- m-HfO2, Nb incorporated on the Hf sublattice, M_tot = 1 μ_B at q = 0, M_tot = 2 μ_B at q = -1: HISS (remark: the host also self-traps holes; such values missed their lab check) vertical emission energy if radiative (hole capture at charge -1) 4.03 eV, vertical photoionization energy (hole release from charge 0) 6.05 eV